First-principles data

Task: estimate the PET-MAD-S 1.6 (machine-learned potential) result for As2Bi3La6Sb (No. 12).
Answer: bulk modulus 47 GPa

Task: estimate the HISS+SOC result for Mo8Nb2Ta (No. 12) ((001) biaxial strain, ε = -1%).
Answer: calculated band gap 0.00 eV

Task: estimate the vdW-DF-cx result for WCoCu (I4mm) (on the lattice of WRuCu).
Answer: density of states within about 0.2 eV of the Fermi level 0.766 states/eV per atom and mean Fermi velocity 1.521 10⁵ m/s

Q: What does SCAN give for As4BePb2Zn (No. 121)?
A: The density of states within about 0.2 eV of the Fermi level is 0.057 states/eV per atom.